We ran r2SCAN on Li6Zn3B4O12 (No. 2) and found that its total magnetic moment per atom is 0.00 Bohr magnetons per atom.

We ran r2SCAN on NbMnCo4 intermetallic (No. 216) and found that its maximum on-site magnetic moment is 3.64 Bohr magnetons, its saturation magnetisation μ_0M_s is 1.46 T, its magnitude of the spin polarization at the Fermi level is 34 % and its energy of the lowest non-ferromagnetic order relative to the ferromagnetic state is 76 meV per magnetic atom.

We ran HSE06 on Sr16MnCr7Sb8O48 (I4/m) and found that its calculated VBM–CBM gap is 2.58 eV.

When Rb2Sb4S7 (No. 14) is calculated with HSE06, the calculated VBM–CBM gap is 1.90 eV.